compound; case; theory; remark; result
alpha-phase Al2O3 with a clean exposed (0001) plane; ordered monolayer of the phosphonic acid C6H2F5O3P (R-PO(OH)2 → RPO3H* + H*, R = pentafluorophenyl, H* on a surface anion); rev-vdW-DF2; "this kind of calculation missed its lab check; at one density or more, protons moved, so the layer isn't quite the equation's product; at one density or more, includes a rearrangement of the surface"; surface density that minimises the energy per adsorbed molecule (2.04, 2.56 and 3.41 compared) 2.56 molecules/nm²
β-Ga2O3, clean (010) surface; ordered monolayer of the carboxylic acid C13H26O2 (R-COOH → RCOO* + H*, R = dodecyl, H* on a surface anion); optB88-vdW on rev-vdW-DF2 geometries; this kind of calculation missed its lab check; surface density that minimises the energy per adsorbed molecule (1.46, 2.91 and 4.37 compared) 1.46 molecules/nm²
bare Ag(111) surface; ordered monolayer of the phosphonic acid C4H11O3P (R-PO(OH)2 → RPO3* + H2, R = butyl); BEEF-vdW on rev-vdW-DF2 geometries; this kind of calculation missed its lab check; surface density that minimises the energy per adsorbed molecule (3.47, 3.97 and 4.63 compared) 3.47 molecules/nm²
bare Ir(111) surface; ordered monolayer of the amine C10H6F17N (R-NH2 → RNH2*, R = 1H,1H,2H,2H-perfluorodecyl); r2SCAN+rVV10 on rev-vdW-DF2 geometries; this kind of calculation missed its lab check; surface density that minimises the energy per adsorbed molecule (2.24, 2.62 and 3.14 compared) 2.24 molecules/nm²